DFT results

ruthenium (Ru) (Fm-3m), under uniaxial strain perpendicular to (110), in-plane lattice parameters fixed | r2SCAN (remark: run without spin, though a magnetic state lies lower at the highest stress; past the first instability in r2SCAN) | length of the most stretched Ru–Ru bond at 6% tensile strain 2.837 Å | length of the most stretched Ru–Ru bond at 9% tensile strain 2.917 Å | length of the most stretched Ru–Ru bond at 12% tensile strain 2.997 Å | length of the most stretched Ru–Ru bond at 15% tensile strain 3.078 Å | length of the most stretched Ru–Ru bond at 18% tensile strain 3.158 Å | length of the most stretched Ru–Ru bond at 21% tensile strain 3.238 Å